Computed values

Q: What does r2SCAN-D4/SMD//B3LYP-D4 give for the aqueous cleavage of the Si-N bond of Si(OH)2-NH in the ring Si(OH)2NH(SiH2NH)3 (a cluster model of silicon nitride) by F⁻ (3 further explicit waters, etchant at 1 mol/L, associative path) (remark: this method missed its lab check; ωB97M-V's Si-N barriers are far below those from measured etch rates)?
A: The ΔG‡ at 25 °C (maximum rise in G from the reactants or any prior minimum) is 60.8 kJ/mol and the common logarithm of the transition-state theory (TST) rate per bond per second in 1 molar etchant at 25 °C is 2.1.

Task: estimate the LC-ωPBE-D3(BJ)/SMD//B3LYP-D4 result for the aqueous oxidation of the Si-H bond of Si(SiH3)(PH2)(OH)-H (a cluster model of silicon with phosphorus) by H2O2 (3 further explicit waters, etchant at 1 mol/L, multistep oxidation) (remark: this method missed its lab check).
Answer: ΔG‡ at 25 °C (maximum rise in G from the reactants or any prior minimum) 136.2 kJ/mol and common logarithm of the transition-state theory (TST) rate per bond per second in 1 molar etchant at 25 °C -11.1

Task: estimate the ωB97M-V/SMD//B3LYP-D4 result for Si-N bond scission by aqueous H$_3$PO$_4$ in Si(NH$_2$)(OH)$_2$-N(SiH$_3$)$_2$ (a model cluster for Si3N4) (3 further explicit waters, etchant at 1 mol/L, associative path) (remark: this method missed its lab check; probably overstates the barrier, as another protonated group would leave first; ωB97M-V's Si-N barriers are far below those from measured etch rates).
Answer: ΔG‡ at 25 °C (maximum rise in G from the reactants or any prior minimum) 47.9 kJ/mol, common logarithm of the transition-state theory (TST) rate per bond per second in 1 molar etchant at 25 °C 4.4 and log_10 of the second-order transition-state theory rate constant per bond in M⁻¹ s⁻¹ (25 °C, dilute limit) 8.2

Task: estimate the LC-ωPBE-D3(BJ)/SMD//B3LYP-D4 result for the scission of the Si-N bond of Si(NH$_2$)$_2$(OH)-NH$_2$ (a Si3N4 model cluster) by OH⁻ in aqueous solution (3 further explicit waters, etchant at 1 mol/L, associative path) (remark: this method missed its lab check; ωB97M-V's Si-N barriers are far below those from measured etch rates).
Answer: ΔG‡ at 25 °C (maximum rise in G from the reactants or any prior minimum) 71.2 kJ/mol and common logarithm of the transition-state theory (TST) rate per bond per second in 1 molar etchant at 25 °C 0.3

Q: What does PBE0-D3(BJ)/SMD//B3LYP-D4 give for HF-induced scission of the B–O bond of the anionic complex [BF(OH)$_2$-OH]⁻ in the aqueous phase (3 further explicit waters, etchant at 1 mol/L, dissociative path) (remark: this method missed its lab check)?
A: The ΔG‡ at 25 °C (maximum rise in G from the reactants or any prior minimum) is 38.2 kJ/mol and the common logarithm of the transition-state theory (TST) rate per bond per second in 1 molar etchant at 25 °C is 6.1.

Task: estimate the LC-ωPBE-D3(BJ)/SMD//B3LYP-D4 result for the aqueous cleavage of the Si-O bond of SiF3-OGe(OH)3 (a cluster model of SiGe's oxide) by water (helped by H3PO4) (3 further explicit waters, etchant at 1 mol/L, associative path) (remark: this method missed its lab check).
Answer: ΔG‡ at 25 °C (maximum rise in G from the reactants or any prior minimum) 43.3 kJ/mol and common logarithm of the transition-state theory (TST) rate per bond per second in 1 molar etchant at 25 °C 5.2

Q: What does PBE0-D3(BJ)/SMD//B3LYP-D4 give for Si-N bond breaking by 2 HF (aqueous, Si3N4 cluster model Si(NH$_2$)$_3$-NH$_2$) (3 further explicit waters, etchant at 1 mol/L, its parts already together, associative path) (remark: this method missed its lab check; ωB97M-V's Si-N barriers are far below those from measured etch rates)?
A: The ΔG‡ at 25 °C (maximum rise in G from the reactants or any prior minimum) is 42.2 kJ/mol and the log10 of the reaction rate per bond in 1/s from the Eyring equation at 25 °C with the preassociated etchant complex at 1 M is 5.4.

Task: estimate the DLPNO-CCSD(T)/CBS//B3LYP-D4 plus ωB97M-V/SMD solvation result for Si-C bond breaking in the Si(OH)$_3$-CH$_2$SiH$_3$ model cluster for SiC or SiCO (etchant: HF, solvent: water) (no further explicit waters, etchant at 1 mol/L, an alternative to the lowest path found, direct path with no adduct) (remark: this method missed its lab check).
Answer: ΔG‡ at 25 °C (maximum rise in G from the reactants or any prior minimum) 172.7 kJ/mol

Q: What does ωB97M-V/C-PCM//B3LYP-D4 give for the Si–O bond-breaking reaction in aqueous H$_3$PO$_4$ etching of As-doped oxide, modeled by the Si(OH)$_3$-OAs(OH)$_2$ cluster (3 further explicit waters, etchant at 1 mol/L, associative path) (remark: this method missed its lab check)?
A: The ΔG‡ at 25 °C (maximum rise in G from the reactants or any prior minimum) is 64.0 kJ/mol and the common logarithm of the transition-state theory (TST) rate per bond per second in 1 molar etchant at 25 °C is 1.6.

Q: What does r2SCAN-D4/SMD//B3LYP-D4 give for Si–Sn bond oxidation in Si(OH)$_3$-SnH$_3$ (SiGeSn model cluster) by aqueous HO$_2$⁻ (3 further explicit waters, etchant at 1 mol/L, multistep oxidation) (remark: this method missed its lab check)?
A: The ΔG‡ at 25 °C (maximum rise in G from the reactants or any prior minimum) is 38.6 kJ/mol and the common logarithm of the transition-state theory (TST) rate per bond per second in 1 molar etchant at 25 °C is 6.0.

Q: What does r2SCAN-D4/SMD//B3LYP-D4 give for Si–O bond breaking by OH⁻(aq) in the SiF$_3$-OB(OH)$_2$ cluster model of borosilicate glass (3 further explicit waters, etchant at 1 mol/L, associative path) (remark: this method missed its lab check)?
A: The ΔG‡ at 25 °C (maximum rise in G from the reactants or any prior minimum) is 49.6 kJ/mol and the common logarithm of the transition-state theory (TST) rate per bond per second in 1 molar etchant at 25 °C is 4.1.

Q: What does LC-ωPBE-D3(BJ)/SMD//B3LYP-D4 give for OH⁻ attack on GeH(SiH$_3$)(OH)–H (molecular model of SiGe) in water with rupture of the Ge–H bond (3 further explicit waters, etchant at 1 mol/L, an alternative to the lowest path found, associative path) (remark: this method missed its lab check; ωB97M-V's barriers for Ge and SiGe are far above those from measured etch rates)?
A: The ΔG‡ at 25 °C (maximum rise in G from the reactants or any prior minimum) is 115.9 kJ/mol.

Q: What does r2SCAN-D4/SMD//B3LYP-D4 give for the aqueous cleavage of the Si-H bond of Si(SiH3)(CH3)(OH)-H (a cluster model of silicon with carbon) by F⁻ (3 further explicit waters, etchant at 1 mol/L, associative path) (remark: this method missed its lab check)?
A: The ΔG‡ at 25 °C (maximum rise in G from the reactants or any prior minimum) is 71.0 kJ/mol and the common logarithm of the transition-state theory (TST) rate per bond per second in 1 molar etchant at 25 °C is 0.4.

Q: What does r2SCAN-D4/SMD//B3LYP-D4 give for Ga–As bond cleavage in Ga(OH)$_2$(H$_2$O)-AsH$_2$ (a cluster model of GaAs) by HBr in aqueous solution (3 further explicit waters, etchant at 1 mol/L, its parts already together, a path on which the metal first binds the new group) (remark: this method missed its lab check; the metal has fewer neighbors than in many solids, so may react far more easily than its film; the metal may hold too few waters; ωB97M-V's barriers on metals are below measured ones)?
A: The ΔG‡ at 25 °C (maximum rise in G from the reactants or any prior minimum) is 65.3 kJ/mol and the log10 of the reaction rate per bond in 1/s from the Eyring equation at 25 °C with the preassociated etchant complex at 1 M is 1.4.

Q: What does PBE0-D3(BJ)/SMD//B3LYP-D4 give for the aqueous cleavage of the Si-O bond of Si(CH3)3-OSi(OH)3 (a cluster model of a silylated oxide or low-k film) by HF with H3O⁺ (3 further explicit waters, etchant at 1 mol/L, its parts already together, direct path with no adduct) (remark: this method missed its lab check)?
A: The ΔG‡ at 25 °C (maximum rise in G from the reactants or any prior minimum) is 99.9 kJ/mol and the log10 of the reaction rate per bond in 1/s from the Eyring equation at 25 °C with the preassociated etchant complex at 1 M is -4.7.

Q: What does ωB97M-V/C-PCM//B3LYP-D4 give for the HF-aided breaking of the Si-F bond of Si(OH)F$_2$-F by H2O under aqueous conditions (3 further explicit waters, etchant at 1 mol/L, an alternative to the lowest path found, associative path) (remark: this method missed its lab check)?
A: The ΔG‡ at 25 °C (maximum rise in G from the reactants or any prior minimum) is 66.7 kJ/mol.

Task: estimate the ωB97M-V/SMD//B3LYP-D4 result for aqueous hydrolysis of the silicon–nitrogen bond by H2O in silicon nitride modeled as the Si(NH$_2$)(OH)$_2$-NH$_2$ cluster (3 further explicit waters, in pure water, an alternative to the lowest path found, associative path) (remark: this method missed its lab check; ωB97M-V's Si-N barriers are far below those from measured etch rates).
Answer: ΔG‡ at 25 °C (maximum rise in G from the reactants or any prior minimum) 61.5 kJ/mol

Task: estimate the PBE0-D3(BJ)/SMD//B3LYP-D4 result for acid hydrolysis of the Si–O bond in the low-k organosilicate cluster model Si(CH$_3$)(OH)$_2$-OSiH$_3$ by aqueous H$_3$O⁺ (3 further explicit waters, etchant at 1 mol/L, associative path) (remark: this method missed its lab check; probably too high, as the hydronium must stay beside the bond).
Answer: ΔG‡ at 25 °C (maximum rise in G from the reactants or any prior minimum) 87.5 kJ/mol and common logarithm of the transition-state theory (TST) rate per bond per second in 1 molar etchant at 25 °C -2.5

Task: estimate the r2SCAN-D4/SMD//B3LYP-D4 result for the aqueous cleavage of the Si-O bond of Si(OH)3-OAl(OH)3⁻ (a cluster model of a silicate of Al) by water (3 further explicit waters, in pure water, associative path) (remark: this method missed its lab check; the metal has fewer neighbors than in many solids, so may react far more easily than its film; the metal may hold too few waters; forms with a further bridge, which can be much lower, were left out).
Answer: ΔG‡ at 25 °C (maximum rise in G from the reactants or any prior minimum) 103.9 kJ/mol and base-10 logarithm of the per-bond Eyring rate (s⁻¹) in neat water at 25 °C -5.4

Q: What does ωB97M-V/C-PCM//B3LYP-D4 give for Si-N bond scission by aqueous NH$_3$ in Si(NH$_2$)$_2$F-NHSiH$_3$ (a model cluster for Si3N4) (3 further explicit waters, etchant at 1 mol/L, associative path) (remark: this method missed its lab check; probably overstates the barrier, as another protonated group would leave first; ωB97M-V's Si-N barriers are far below those from measured etch rates)?
A: The ΔG‡ at 25 °C (maximum rise in G from the reactants or any prior minimum) is 98.9 kJ/mol and the common logarithm of the transition-state theory (TST) rate per bond per second in 1 molar etchant at 25 °C is -4.5.

Q: What does ωB97M-V/SMD//B3LYP-D4 give for the SiH$_3$–OSiH$_3$ + F⁻ reaction in water (Si–O cleavage, cluster model of HSQ) (3 further explicit waters, etchant at 1 mol/L, associative path) (remark: this method missed its lab check; rough, as its top isn't a saddle)?
A: The ΔG‡ at 25 °C (maximum rise in G from the reactants or any prior minimum) is 68.2 kJ/mol, the common logarithm of the transition-state theory (TST) rate per bond per second in 1 molar etchant at 25 °C is 0.8 and the log_10 of the second-order transition-state theory rate constant per bond in M⁻¹ s⁻¹ (25 °C, dilute limit) is 0.8.

Task: estimate the r2SCAN-D4/SMD//B3LYP-D4 result for the Si-Si oxidation step for Si in NH$_3$/H$_2$O$_2$/H2O solution (cluster model: SiH(SiH$_3$)$_2$-SiH$_3$) (3 further explicit waters, etchant at 1 mol/L, its parts already together, multistep oxidation) (remark: this method missed its lab check).
Answer: ΔG‡ at 25 °C (maximum rise in G from the reactants or any prior minimum) 51.4 kJ/mol and log10 of the reaction rate per bond in 1/s from the Eyring equation at 25 °C with the preassociated etchant complex at 1 M 3.8

Task: estimate the LC-ωPBE-D3(BJ)/SMD//B3LYP-D4 result for the GeH(SiH$_3$)$_2$-GeH$_3$/F⁻ etch reaction (SiGe cluster model, Ge-Ge bond breaking, aqueous) (3 further explicit waters, etchant at 1 mol/L, direct path with no adduct) (remark: this method missed its lab check; ωB97M-V's barriers for Ge and SiGe are far above those from measured etch rates).
Answer: ΔG‡ at 25 °C (maximum rise in G from the reactants or any prior minimum) 178.9 kJ/mol and common logarithm of the transition-state theory (TST) rate per bond per second in 1 molar etchant at 25 °C -18.5

Q: What does LC-ωPBE-D3(BJ)/SMD//B3LYP-D4 give for the reaction of aqueous HF with Ge(GeH$_3$)$_2$(SiH$_3$)-H (a cluster model of SiGe) that breaks the Ge-H bond (3 further explicit waters, etchant at 1 mol/L, direct path with no adduct) (remark: this method missed its lab check; ωB97M-V's barriers for Ge and SiGe are far above those from measured etch rates)?
A: The ΔG‡ at 25 °C (maximum rise in G from the reactants or any prior minimum) is 149.3 kJ/mol and the common logarithm of the transition-state theory (TST) rate per bond per second in 1 molar etchant at 25 °C is -13.4.